Ni7PtGeSi3 (Pm); GGA-PBEsol (remark: doubtful: it includes the strain energy of another functional's geometry); enthalpy of mixing ΔH_mix from the Pm end members Ni8GeSi3 and Pt8GeSi3: 5.819 meV atom⁻¹